DFT results

cubic ZnGeF6 (No. 225) by r2SCAN → electron effective mass m* 0.45 m0
orthorhombic Ba2PtH6 (No. 64) by r2SCAN → electron effective mass m* 0.47 m0
monoclinic Rb2PaSb2S6 (No. 12) by r2SCAN+rVV10 → electron effective mass m* 1.50 m0
cubic K3Sb (Fm-3m) by r2SCAN+rVV10 → electron effective mass m* 0.18 m0
monoclinic RbTlS3 (No. 4) by r2SCAN+rVV10 → electron effective mass m* 0.95 m0
hexagonal Ce3CuSiS7 (No. 173) by r2SCAN → electron effective mass m* 14.00 m0
monoclinic C8H10K2N2Zn (No. 15) by r2SCAN+rVV10 → electron effective mass m* 5.00 m0
LiCO2Br (Pmmn) by r2SCAN+rVV10 → electron effective mass m* 0.53 m0
monoclinic UVCl6 (No. 12) by r2SCAN+U+rVV10 → electron effective mass m* 47.00 m0
trigonal CsMnRuCl6 (No. 149) by r2SCAN+U+rVV10 → electron effective mass m* 10.00 m0
KCeSe2 (R-3m) by r2SCAN+rVV10 → electron effective mass m* 15.00 m0
monoclinic La2CoRuO6 (No. 14) by r2SCAN+U → electron effective mass m* 5.40 m0